DFT results

Crystal, System, Functional, Remark, "E_seg at the most favorable segregation site, relative to a substitutional site in bulk Mo (negative if bound) [eV]"
Bi solute atom at the Σ9 (221) symmetric tilt grain boundary about the [1-10] axis in body-centred cubic Mo, area per solute atom of 0.89 nm², GGA-PBEsol, the same calculation in r2SCAN missed its lab check, -1.89